DFT results

Calculations on rhombohedral CsNaPdH2 (space group R3m) with AM05 yield a heat of formation of -0.20 eV atom⁻¹.
Calculations on tetragonal Zr2PdZn3In2 (space group P-4m2) with DFT-LDA (remark: doubtful: it includes the strain energy of another functional's geometry) yield a heat of formation of -0.28 eV atom⁻¹.
With optB88-vdW, we obtain for orthorhombic MgGeN2 (space group Pna21) (remark: doubtful: it includes the strain energy of another functional's geometry) a heat of formation of -0.72 eV atom⁻¹.
With DFT-LDA, we obtain for cubic Al3Si (space group Pm-3m) a heat of formation of 0.10 eV atom⁻¹.
With r²SCAN, we obtain for monoclinic MgZn2SbAs (space group C2/m) (remark: doubtful: it includes the strain energy of another functional's geometry) a heat of formation of -0.29 eV atom⁻¹.
With r2SCAN+D4, we obtain for AgBiO2 (space group C2/m) a heat of formation of -0.84 eV atom⁻¹.
With r2SCAN+D3(BJ)-ATM, we obtain for tetragonal LaRh2B2O (space group I4/mmm) a heat of formation of -1.30 eV atom⁻¹.
Calculations on orthorhombic NbRu4Al3 (space group Pmmm) with DFT-LDA yield a heat of formation of -0.59 eV atom⁻¹.